compound, symmetry, system, functional, remark, result
theta-Al2O3, "C2/m, monoclinic", "substitutional Ga impurity at the Al site paired with a substitutional F impurity at the O site, q = 0, S = 1/2, Al site (4 O neighbors, d_avg = 1.77 Å) and O site (3 Al neighbors, d_avg = 1.83 Å), near-Cs symmetry", PBEsol on HSE06 geometries, this charge is never the stable one, net spin on all the Al atoms 0.09 electrons; net spin on all the F atoms 0.11 electrons; net spin on all the Ga atoms 0.40 electrons; net spin on all the O atoms 0.40 electrons
2H-AlN, -, "substitutional Si impurity at the Al site paired with a substitutional S impurity at the N site, q = +1, S = 1/2, approximate Cs symmetry", PBEsol on HSE06 geometries, -, net spin on all the Al atoms 0.28 electrons; net spin on all the N atoms 0.37 electrons; net spin on all the S atoms 0.01 electrons; net spin on all the Si atoms 0.35 electrons